* pristine RuO2(110), ordered monolayer of C6H6O (R-OH → RO* + H*, R = phenyl, H* on a surface anion), 5.1 molecules per nm², 2 per cell: r2SCAN+rVV10 on rev-vdW-DF2 geometries (remark: not checked against measurements; r2SCAN+rVV10's magnetism here may be an artefact; without spin, though the layer may be magnetic) SAM formation energy per molecule vs the unfunctionalized surface and gas-phase precursor (negative if exothermic) -1.93 eV
* bare Pt(111), ordered monolayer of the phosphonic acid C10H6F17O3P (R-PO(OH)2 → RPO3* + H2, R = 1H,1H,2H,2H-perfluorodecyl), 3.75 molecules per nm², 1 per cell: BEEF-vdW on rev-vdW-DF2 geometries (remark: not checked against measurements) SAM formation energy per molecule vs the unfunctionalized surface and gas-phase precursor (negative if exothermic) -0.04 eV, bare-surface work function Φ_0 5.92 eV
* pristine GaN(10-10), ordered monolayer of the carboxylic acid C7H5F9O2 (R-COOH → RCOO* + H*, R = 1H,1H,2H,2H-perfluorohexyl, H* on a surface anion), 3.04 molecules per nm², 1 per cell: optB88-vdW on rev-vdW-DF2 geometries (remark: not checked against measurements) SAM formation energy per molecule vs the unfunctionalized surface and gas-phase precursor (negative if exothermic) -4.34 eV
* clean anatase TiO2(101) surface, ordered monolayer of the thiol C11H25NS (R-SH → RS* + H*, R = 11-aminoundecyl, H* on a surface anion), 3.45 molecules per nm², 2 per cell: BEEF-vdW on rev-vdW-DF2 geometries (remark: not checked against measurements; protons moved, so the layer isn't quite the equation's product) SAM formation energy per molecule vs the unfunctionalized surface and gas-phase precursor (negative if exothermic) -1.27 eV
* bare rutile GeO2(110), ordered monolayer of the alcohol C4H10O (R-OH → RO* + H*, R = butyl, H* on a surface anion), 2.8 molecules per nm², 1 per cell: r2SCAN+rVV10 on rev-vdW-DF2 geometries (remark: not checked against measurements; sensitive to the slab's thickness) SAM formation energy per molecule vs the unfunctionalized surface and gas-phase precursor (negative if exothermic) -2.02 eV
* bare RuAl(110), ordered monolayer of the sulfonic acid C8H18O3S (R-SO3H → RSO3* + ½ H2, R = octyl), 3.19 molecules per nm², 2 per cell: r2SCAN+rVV10 on rev-vdW-DF2 geometries (remark: not checked against measurements; r2SCAN+rVV10's magnetism here may be an artefact) SAM formation energy per molecule vs the unfunctionalized surface and gas-phase precursor (negative if exothermic) -2.29 eV, bare-surface work function Φ_0 4.81 eV
* unpassivated (110) face of rutile-structured SnO2, ordered monolayer of the sulfonic acid C6H6O3S (R-SO3H → RSO3* + H*, R = phenyl, H* on a surface anion), 4.66 molecules per nm², 2 per cell: rev-vdW-DF2 (remark: not checked against measurements; sensitive to the slab's thickness; not every molecule is bonded to the surface) SAM formation energy per molecule vs the unfunctionalized surface and gas-phase precursor (negative if exothermic) -2.20 eV, SAM formation energy per area vs the unfunctionalized surface and gas-phase precursor (favorable when negative) -10.3 eV/nm²
* bare wurtzite ZnO(10-10), ordered monolayer of the phosphonic acid C11H23O3P (R-PO(OH)2 → RPO3H* + H*, R = undec-10-enyl, H* on a surface anion), 2.39 molecules per nm², 2 per cell: optB88-vdW on rev-vdW-DF2 geometries (remark: not checked against measurements; protons moved, so the layer isn't quite the equation's product) SAM formation energy per molecule vs the unfunctionalized surface and gas-phase precursor (negative if exothermic) -4.39 eV
* bare (1-102)-oriented α-Al2O3 substrate, ordered monolayer of the thiol C6H6S (R-SH → RS* + H*, R = phenyl, H* on a surface anion), 4.11 molecules per nm², 2 per cell: optB88-vdW on rev-vdW-DF2 geometries (remark: not checked against measurements) SAM formation energy per molecule vs the unfunctionalized surface and gas-phase precursor (negative if exothermic) -1.75 eV
* 4H-SiC(0001) surface with 1 ML OH (one per outermost Si atom), ordered monolayer of the silanetriol C11H24O3Si (O-H* + R-Si(OH)3 → O-Si(OH)2R* + H2O, R = undec-10-enyl), 4.88 molecules per nm², 2 per cell: r2SCAN+rVV10 on rev-vdW-DF2 geometries (remark: not checked against measurements; on the hexagonally stacked one of this polytype's two terraces; the silanes aren't cross-linked) SAM formation energy per molecule vs the unfunctionalized surface and gas-phase precursor (negative if exothermic) -0.72 eV
* bare Ir(111), ordered monolayer of the thiol C6H6S (R-SH → RS* + ½ H2, R = phenyl), 5.24 molecules per nm², 2 per cell: BEEF-vdW on rev-vdW-DF2 geometries (remark: not checked against measurements; a thicker slab probably binds a little more strongly) SAM formation energy per molecule vs the unfunctionalized surface and gas-phase precursor (negative if exothermic) -0.97 eV
* bare Co(0001), ordered monolayer of the amine C10H6F17N (R-NH2 → RNH2*, R = 1H,1H,2H,2H-perfluorodecyl), 3.81 molecules per nm², 2 per cell: BEEF-vdW on rev-vdW-DF2 geometries (remark: not checked against measurements) SAM formation energy per molecule vs the unfunctionalized surface and gas-phase precursor (negative if exothermic) -1.34 eV, bare-surface work function Φ_0 5.14 eV
* unmodified rhenium (0001), ordered monolayer of the phosphonic acid C12H27O3P (R-PO(OH)2 → RPO3H* + ½ H2, R = dodecyl), 3.81 molecules per nm², 1 per cell: BEEF-vdW on rev-vdW-DF2 geometries (remark: not checked against measurements) SAM formation energy per molecule vs the unfunctionalized surface and gas-phase precursor (negative if exothermic) -2.43 eV, bare-surface work function Φ_0 5.24 eV
* bare CoSi2(111), ending in a Si-Co-Si trilayer, ordered monolayer of the amine C8H19N (R-NH2 → RNH2*, R = octyl), 5.47 molecules per nm², 2 per cell: r2SCAN+rVV10 on rev-vdW-DF2 geometries (remark: not checked against measurements; not every molecule is bonded to the surface) SAM formation energy per molecule vs the unfunctionalized surface and gas-phase precursor (negative if exothermic) -1.07 eV
* unmodified nickel (111), ordered monolayer of the alcohol C10H5F17O (R-OH → RO* + ½ H2, R = 1H,1H,2H,2H-perfluorodecyl), 2.75 molecules per nm², 1 per cell: r2SCAN+rVV10 on rev-vdW-DF2 geometries (remark: not checked against measurements) SAM formation energy per molecule vs the unfunctionalized surface and gas-phase precursor (negative if exothermic) -1.63 eV, bare-surface work function Φ_0 5.01 eV
* pristine Ta-terminated θ-TaN (0001) surface, ordered monolayer of the thiol C10H5F17S (R-SH → RS* + ½ H2, R = 1H,1H,2H,2H-perfluorodecyl), 3.36 molecules per nm², 1 per cell: r2SCAN+rVV10 on rev-vdW-DF2 geometries (remark: not checked against measurements; the uncoated surface has a lower, rebuilt form) SAM formation energy per molecule vs the unfunctionalized surface and gas-phase precursor (negative if exothermic) -4.01 eV
* pristine NiAl(110), ordered monolayer of the phosphonic acid C18H39O3P (R-PO(OH)2 → RPO3H* + ½ H2, R = octadecyl), 3.46 molecules per nm², 2 per cell: optB88-vdW on rev-vdW-DF2 geometries (remark: not checked against measurements) SAM formation energy per molecule vs the unfunctionalized surface and gas-phase precursor (negative if exothermic) -4.40 eV
* bare Mo(110), ordered monolayer of the carboxylic acid C12H22O2 (R-COOH → RCOO* + ½ H2, R = undec-10-enyl), 4.77 molecules per nm², 1 per cell: BEEF-vdW on rev-vdW-DF2 geometries (remark: not checked against measurements; a carboxylate has bent over, and binds through its carbon too) SAM formation energy per molecule vs the unfunctionalized surface and gas-phase precursor (negative if exothermic) -2.34 eV
* pristine TiC(100), ordered monolayer of the thiol C18H38S (R-SH → RS* + ½ H2, R = octadecyl), 5.36 molecules per nm², 1 per cell: optB88-vdW on rev-vdW-DF2 geometries (remark: not checked against measurements) SAM formation energy per molecule vs the unfunctionalized surface and gas-phase precursor (negative if exothermic) -2.67 eV
* unmodified rhodium (111), ordered monolayer of C6H6O (R-OH → RO* + ½ H2, R = phenyl), 3.22 molecules per nm², 1 per cell: rev-vdW-DF2 (remark: not checked against measurements) SAM formation energy per molecule vs the unfunctionalized surface and gas-phase precursor (negative if exothermic) -0.79 eV, SAM formation energy per area vs the unfunctionalized surface and gas-phase precursor (favorable when negative) -2.5 eV/nm², bare-surface work function Φ_0 5.46 eV
* unmodified tantalum (110), ordered monolayer of the sulfonic acid C12H26O3S (R-SO3H → RSO3* + ½ H2, R = dodecyl), 4.35 molecules per nm², 1 per cell: BEEF-vdW on rev-vdW-DF2 geometries (remark: not checked against measurements) SAM formation energy per molecule vs the unfunctionalized surface and gas-phase precursor (negative if exothermic) -3.02 eV, bare-surface work function Φ_0 5.01 eV
* bare β-Ga2O3(010), ordered monolayer of the thiol C4H10S (R-SH → RS* + H*, R = butyl, H* on a surface anion), 1.46 molecules per nm², 1 per cell: optB88-vdW on rev-vdW-DF2 geometries (remark: not checked against measurements; the uncoated surface has a lower, rebuilt form) SAM formation energy per molecule vs the unfunctionalized surface and gas-phase precursor (negative if exothermic) -3.16 eV
* clean monoclinic ZrO2(001), ordered monolayer of the alcohol C18H38O (R-OH → RO* + H*, R = octadecyl, H* on a surface anion), 2.48 molecules per nm², 2 per cell: optB88-vdW on rev-vdW-DF2 geometries (remark: not checked against measurements; the surface may rebuild to a lower form) SAM formation energy per molecule vs the unfunctionalized surface and gas-phase precursor (negative if exothermic) -4.02 eV
* bare TiN(100), ordered monolayer of the sulfonic acid C10H5F17O3S (R-SO3H → RSO3* + ½ H2, R = 1H,1H,2H,2H-perfluorodecyl), 3.74 molecules per nm², 2 per cell: r2SCAN+rVV10 on rev-vdW-DF2 geometries (remark: not checked against measurements) SAM formation energy per molecule vs the unfunctionalized surface and gas-phase precursor (negative if exothermic) -3.86 eV, bare-surface work function Φ_0 2.78 eV
* clean hexagonal La2O3(0001), ordered monolayer of the sulfonic acid C8H18O3S (R-SO3H → RSO3* + H*, R = octyl, H* on a surface anion), 3.74 molecules per nm², 2 per cell: optB88-vdW on rev-vdW-DF2 geometries (remark: not checked against measurements; includes a rearrangement of the surface) SAM formation energy per molecule vs the unfunctionalized surface and gas-phase precursor (negative if exothermic) -3.55 eV
* unmodified ruthenium (0001), ordered monolayer of the phosphonic acid C6H2F5O3P (R-PO(OH)2 → RPO3H* + ½ H2, R = pentafluorophenyl), 2.65 molecules per nm², 1 per cell: optB88-vdW on rev-vdW-DF2 geometries (remark: not checked against measurements) SAM formation energy per molecule vs the unfunctionalized surface and gas-phase precursor (negative if exothermic) -2.50 eV
* unmodified aluminum (111), ordered monolayer of the carboxylic acid C13H10O2 (R-COOH → RCOO* + ½ H2, R = biphenyl-4-yl), 4.15 molecules per nm², 2 per cell: BEEF-vdW on rev-vdW-DF2 geometries (remark: not checked against measurements; a thicker slab binds a little more weakly) SAM formation energy per molecule vs the unfunctionalized surface and gas-phase precursor (negative if exothermic) -2.19 eV
* bare tetragonal SrTiO3(001), SrO-ended, ordered monolayer of the alcohol C12H26O (R-OH → RO* + H*, R = dodecyl, H* on a surface anion), 3.3 molecules per nm², 1 per cell: rev-vdW-DF2 (remark: not checked against measurements) SAM formation energy per molecule vs the unfunctionalized surface and gas-phase precursor (negative if exothermic) -2.20 eV, SAM formation energy per area vs the unfunctionalized surface and gas-phase precursor (favorable when negative) -7.3 eV/nm²
* Si(111), with one OH on each top Si atom, ordered monolayer of the silanetriol C18H40O3Si (O-H* + R-Si(OH)3 → O-Si(OH)2R* + H2O, R = octadecyl), 3.91 molecules per nm², 2 per cell: optB88-vdW on rev-vdW-DF2 geometries (remark: not checked against measurements; the silanes aren't cross-linked) SAM formation energy per molecule vs the unfunctionalized surface and gas-phase precursor (negative if exothermic) -2.95 eV
* bare Nb(110), ordered monolayer of the phosphonic acid C8H19O3P (R-PO(OH)2 → RPO3H* + ½ H2, R = octyl), 5.21 molecules per nm², 2 per cell: BEEF-vdW on rev-vdW-DF2 geometries (remark: not checked against measurements) SAM formation energy per molecule vs the unfunctionalized surface and gas-phase precursor (negative if exothermic) -2.88 eV, bare-surface work function Φ_0 4.68 eV
* pristine AlN(10-10), ordered monolayer of the phosphonic acid C18H39O3P (R-PO(OH)2 → RPO3H* + H*, R = octadecyl, H* on a surface anion), 2.59 molecules per nm², 2 per cell: rev-vdW-DF2 (remark: not checked against measurements; protons moved, so the layer isn't quite the equation's product) SAM formation energy per molecule vs the unfunctionalized surface and gas-phase precursor (negative if exothermic) -7.80 eV, SAM formation energy per area vs the unfunctionalized surface and gas-phase precursor (favorable when negative) -20.2 eV/nm²
* unmodified gold (111), ordered monolayer of the phosphonic acid C11H25O3P (R-PO(OH)2 → RPO3H* + ½ H2, R = undecyl), 4.58 molecules per nm², 1 per cell: optB88-vdW on rev-vdW-DF2 geometries (remark: not checked against measurements; without the herringbone reconstruction) SAM formation energy per molecule vs the unfunctionalized surface and gas-phase precursor (negative if exothermic) -1.79 eV